PBEsol run on C solute at the Σ9(114)[1-10] STGB in fcc Rh, solute coverage of one atom per 1.23 nm² (remark: the same calculation in r2SCAN missed its lab check) finished: E_seg,min (from a bulk Rh interstitial site, negative if bound) = -0.55 eV
PBEsol run on H at the coincidence interface of Rh(111) with TiN(001), one solute atom per 1.00 nm², matched at 16:11 surface cells, rotated by 4.3°, TiN strained by 2.4% and -0.8% (remark: not checked against measurements; an idealized interface, with no sites tried inside the TiN) finished: E_seg,min (from a bulk Rh interstitial site, negative if bound) = -0.26 eV
RPBE run on carbon at the coherent Rh(111)//Ru(0001) interphase boundary, solute coverage 1 atom per 0.75 nm², 1:1 coincidence cell, 0° rotation, Ru strained -0.6% and -0.6% (remark: not checked against measurements; an idealized interface, with no sites tried inside the Ru) finished: E_seg,min (from a bulk Rh interstitial site, negative if bound) = -0.08 eV
r2SCAN run on C at the Rh(111)/β-Si3N4(0001) coincidence interface, most stable interstitial configuration, interfacial area of 1.56 nm² per solute, 25:3 surface-cell matching, rotated 30°, strains of 2% and 2% applied to Si3N4 (remark: not checked against measurements; an idealized interface, with no sites tried inside the Si3N4) finished: energy of the segregated solute minus that of the solute on an interstitial site in bulk Rh = -0.89 eV
r2SCAN run on oxygen at the coincidence-lattice interface of rhodium (111) with the nitrogen-terminated (0001) face of WC-type TaN, on the most loosely packed Rh site, 1.00 nm²/solute, 16:13 matched surface cells, rotated 13.9°, TaN strained by 1.5%/1.5% (remark: not checked against measurements; an idealized interface, with no sites tried inside the TaN; the solute relaxes over 1 Å off that site) finished: energy of the segregated solute minus that of the solute on an interstitial site in bulk Rh = 0.09 eV